Simulation summary

lithium calcium zirconium nitride Li$_5$Ca$_2$Zr$_3$N$_7$ (R3m) | HSE06 hybrid DFT | theoretical band gap 1.01 eV
AlCa2Cl7 (C2) | DD-r2SCANH | excess of the least direct gap over the band gap by DD-r2SCANH 0.16 eV
rubidium thallium scandium fluoride Rb$_2$TlScF$_6$ (Fm$\bar{3}$m) | r2SCAN0 | volume 19.7 Å³ per atom
sodium thulium silver telluride Na$_3$Tm$_5$Ag$_2$Te$_{10}$ (P$\bar{3}$m1) | HSEsol | density 6.65 g/cm³ | energy above competing phases 25 meV/atom
lithium barium yttrium selenide LiBaYSe$_3$ (Cmcm) | r2SCAN+rVV10 | net magnetic moment 0.00 μB per atom
SrRbCl3 (R-3), start: r²SCAN | G0W0 from r2SCAN | least direct gap by G0W0 from r2SCAN 8.51 eV | excess of the least direct gap over the band gap by G0W0 from r2SCAN 0.00 eV
GaBP$_2$O$_8$ (P3$_2$21) | r2SCAN meta-GGA | theoretical band gap 6.09 eV
scandium iron hydride ScFeH$_4$ (Cmcm) | r2SCAN meta-GGA | largest atomic moment 0.82 μB | magnetisation 0.27 T | size of the spin polarisation at Fermi level 100 % | lead of parallel spins over the best other order 6 meV per magnetic atom
Mn2FeO3F (Ima2) | r2SCAN+U+rVV10 | largest atomic moment 4.16 μB | magnetisation 0.00 T | lead of parallel spins over the best other order -134 meV per magnetic atom
lithium copper zinc oxide Li$_4$CuZnO$_4$ (Pmm2) | r2SCAN meta-GGA | volume 9.5 Å³ per atom
rubidium mercury selenide Rb$_2$Hg$_3$Se$_4$ (Ibam) | GGA-PBE | volume 32.8 Å³ per atom
cesium rubidium gold fluoride CsRb$_2$AuF$_4$ (P$\bar{3}$m1) | G0W0 with spin-orbit coupling | theoretical band gap 6.38 eV
nickel cobalt oxide NiCoO$_2$ (R$\bar{3}$m) | GGA-PBE | volume 9.7 Å³ per atom
Y$_3$Ni$_3$AsP$_2$ (P$\bar{6}$2m) | GGA-PBE | volume 16.9 Å³ per atom
bismuth iron selenide Bi$_4$FeSe$_4$ (P$\bar{3}$m1) | r2SCAN meta-GGA | net magnetic moment 0.00 μB per atom
MnCoSn$_4$ intermetallic (I422) | r2SCAN meta-GGA | density 8.38 g/cm³ | cohesive energy 3.44 eV/atom | states at Fermi level 0.26 per eV per atom
MnFeAl$_2$ intermetallic (Pmmm) | r2SCAN meta-GGA | volume 13.2 Å³ per atom
PdSO4 (C2/c) | r2SCAN meta-GGA | formation energy -1.06 eV per atom
thallium gallium fluoride Tl$_3$GaF$_6$ (P2$_1$/c) | r2SCAN+rVV10 | formation energy -2.37 eV per atom
WMnFe$_2$ intermetallic (F$\bar{4}$3m) | GGA-PBE | formation energy 0.05 eV per atom
barium nickel fluoride BaNi$_2$F$_6$ (Fm$\bar{3}$m) | r2SCAN+U | density 4.77 g/cm³ | energy above competing phases 34 meV/atom
Mg$_2$Cd$_2$TeS$_3$ (P$\bar{4}$m2) | r2SCAN+rVV10 | volume 25.8 Å³ per atom
rubidium vanadium oxide Rb$_2$VO$_3$ (Cmcm) | r2SCAN+U | theoretical least direct gap 1.30 eV
LuY(BO3)2 (P21/c) | GGA-PBE | net magnetic moment 0.00 μB per atom